First-principles data

ωB97M-V//ωB97X-D3(BJ) gives gaseous IrF(NH2) (name: amidofluoroiridium) (remark: not checked against measurements) an anion vertical detachment energy of 2.18 eV.